Calculated properties

compound & space group & case & functional & result \\
\hline
Ag1 Ga1 Hg2 Se4 & I-42m & - & PET-OMAD-S (machine-learned potential) & formation energy -0.3 eV/atom \\
Au3 Pd1 Zn4 & P4/mmm & - & DFT (LDA) & volume 15 Å³/atom \\
Ag1 I4 Li1 Na2 & I-42m & - & DFT-r2SCAN & formation energy -1.2 eV/atom \\
Hf1 Sn2 Te6 & P-3m1 & -1% biaxial strain in the (0001) plane & rVV10 & volume 32 Å³/atom \\